{"compound": "Mn2Ge (10-10) surface", "space_group": "P-62m", "system": "top layer Mn, then Ge, Mn and Mn2Ge", "method": "r²SCAN", "γ_surf [J/m2]": 1.59}
{"compound": "Nb5Si3B (0001) surface", "space_group": "P63/mcm", "system": "top layer half a layer of Nb2B, then Nb3Si3", "method": "r²SCAN", "γ_surf [J/m2]": 2.43}
{"compound": "Heusler Pd2HfAl (1 1 0) surface", "space_group": "Fm-3m", "system": "top layer Pd2HfAl, then Pd2HfAl", "method": "r²SCAN", "γ_surf [J/m2]": 1.59}
{"compound": "ε-Fe2N (11-21) surface", "space_group": "P-31m", "system": "top layer half a layer of N, then 3 Fe", "method": "r²SCAN", "γ_surf [J/m2]": 1.14}
{"compound": "Ba2MgO3 (0 1 0) surface", "space_group": "C2/c", "system": "top layer 2 Ba, then 2 O", "method": "r²SCAN", "γ_surf [J/m2]": 0.62}
{"compound": "Cu3Al (1 1 1) surface", "space_group": "P4/mmm", "system": "top layer Cu3Al, then Cu3Al", "method": "r²SCAN", "γ_surf [J/m2]": 1.47}
{"compound": "WAl12 (2 1 1) surface", "space_group": "Im-3", "system": "top layer half a layer of Al, then Al", "method": "r²SCAN", "γ_surf [J/m2]": 1.29}
{"compound": "CrGeTe3 (0001) surface", "space_group": "R-3", "system": "top layer 3 Te, then Ge", "method": "r²SCAN+rVV10", "γ_surf [J/m2]": 0.16}
{"compound": "CuC4ONH7Cl", "space_group": "C2/m", "system": "(010) surface, ending in 2 H over Cl", "method": "r²SCAN+rVV10", "γ_surf [J/m2]": 0.12}
{"compound": "La2IrGa10 (1 0 1) surface", "space_group": "I4/mmm", "system": "top layer Ga, then Ga, Ga, Ga and La", "method": "r²SCAN", "γ_surf [J/m2]": 1.01}
{"compound": "Ti2NbP (1 3 0) surface", "space_group": "Cmcm", "system": "top layer P, then Nb", "method": "r²SCAN", "γ_surf [J/m2]": 2.11}
{"compound": "Bi8Te3 (10-11) surface", "space_group": "R-3m", "system": "top layer half a layer of Te, then Bi, Bi, Te, Bi, Bi and Bi", "method": "r²SCAN+rVV10", "γ_surf [J/m2]": 0.62}
{"compound": "Y5Sb4S", "space_group": "I4/m", "system": "(100) surface, ending in half a plane of YS over YSb", "method": "r²SCAN+rVV10", "γ_surf [J/m2]": 0.96}
{"compound": "freboldite (CoSe)", "system": "(10-11) facet, top layer half a layer of Co, then Se", "method": "r²SCAN", "γ_surf [J/m2]": 0.68}
{"compound": "SrAl2Ge2 (10-11) surface", "space_group": "P-3m1", "system": "top layer Al, then Ge", "method": "r²SCAN", "γ_surf [J/m2]": 0.58}
{"compound": "NbSiSb (1 0 0) surface", "space_group": "P4/nmm", "system": "top layer NbSiSb, then NbSiSb", "method": "r²SCAN", "γ_surf [J/m2]": 1.67}
{"compound": "Cs3AlP2 (1 0 -1) surface", "space_group": "P21/c", "system": "top layer Cs, then Cs and 2 Cs", "method": "r²SCAN+rVV10", "γ_surf [J/m2]": 0.29}
{"compound": "AgMoF6 (1 -1 1) surface", "space_group": "P-1", "system": "top layer F, then 2 F", "method": "r²SCAN+U", "γ_surf [J/m2]": 0.10}
{"compound": "double perovskite La2CoIrO6 (0 1 0) surface", "system": "top layer half a layer of O, then half a layer of O and La", "method": "r²SCAN", "γ_surf [J/m2]": 1.42}
{"compound": "Sc6Ni5 (0 1 1) surface", "space_group": "Immm", "system": "top layer Sc, then Ni and Sc", "method": "r²SCAN", "γ_surf [J/m2]": 1.47}
{"compound": "NiIr2 (0 1 1) surface", "space_group": "Immm", "system": "top layer half a layer of Ni, then Ir", "method": "r²SCAN", "γ_surf [J/m2]": 2.76}
{"compound": "LuTe3 (0 1 0) surface", "space_group": "Cmcm", "system": "top layer 2 Te, then Lu", "method": "r²SCAN+rVV10", "γ_surf [J/m2]": 0.19}
{"compound": "monoclinic Nb12O29 (2 0 -1) surface", "system": "top layer O (out of NbO), then Nb (out of NbO2), 2 O (out of NbO2), Nb (out of NbO) and 2 O", "method": "r²SCAN", "γ_surf [J/m2]": 0.79}
{"compound": "Y3Ni2Ge3", "space_group": "Cmcm", "system": "(010) surface, ending in 2 Y over 2 Ge", "method": "r²SCAN", "γ_surf [J/m2]": 1.00}